Task: estimate the LAK on r2SCAN geometries result for an H atom (neighbours Ga at 1.63 Å (which has 3 O), Zn at 1.76 Å (4 O); nearest O at 2.48 and 2.71 Å) at an O vacancy holding one H (charge +1; as H on metal; the missing O was bonded to 1 Ga and 2 Zn; nearest metals Zn at 2.1 Å, Ga at 2.2 Å, Zn at 2.5 Å, Zn at 3.3 Å and Ga at 3.8 Å) in low-density amorphous InGaZnO4 (5.53 g/cm³) (remark: such values missed their lab check, which had only other elements; a learned potential made the glass; includes a lasting rearrangement of the glass).
Answer: quadrupole coupling C_Q of ²H 0.080 MHz and field-gradient asymmetry η 0.26